DFT results

Compound  Symmetry  Method  Enthalpy of formation [eV per atom]
Sr5CuIn2 intermetallic  No. 46  r2SCAN  -0.31
Ca2Y4Ir4Ge3Si3  No. 8  r2SCAN  -0.99
LiCuSiS3  Cc  r2SCAN+rVV10  -0.87
potassium molybdenum oxide K3MoO5  No. 164  r2SCAN+U  -1.92
Sr2TeBr2  No. 164  r2SCAN+rVV10  -2.24
CuMgTiNbO6  No. 148  r2SCAN+U  -2.70
scandium tungsten nitride Sc6WN8  No. 166  r2SCAN  -1.77
palladium copper germanide Pd12Cu3Ge4  No. 220  r2SCAN  -0.29
TiNi2Hg intermetallic  No. 51  r2SCAN  -0.16
lutetium indium hafnium nitride Lu15In4HfN20  No. 160  r2SCAN  -1.64
Ni3CuAl6 intermetallic  No. 156  r2SCAN  -0.56
scandium gallium iridium oxide Sc2Ga5IrO12  No. 2  r2SCAN  -2.33
chalcopyrite BeCN2  -  r2SCAN+rVV10  -0.54
BiZn2O2(PO4)  No. 62  r2SCAN  -1.90
silver zinc aluminum selenide AgZn2AlSe4  No. 121  r2SCAN  -0.79
cesium cobalt arsenide CsCo20As6  No. 8  r2SCAN  0.03
PtGaGe  F-43m  r2SCAN  -0.49
Hf4SiN3  No. 194  r2SCAN  -1.53
Ag4PbHgZn4(AsO4)6  No. 5  r2SCAN  -1.20
barium bismuth titanium oxide BaBi4Ti4O15  No. 9  r2SCAN  -2.51
KTlLa4O4Te3  No. 65  r2SCAN  -2.69
KSiB3  R-3m  r2SCAN+rVV10  -0.12
LiCaV3MoO12  No. 12  r2SCAN+rVV10  -2.58
lanthanum iridium tantalum oxide La2IrTa3O12  No. 4  r2SCANh  -3.06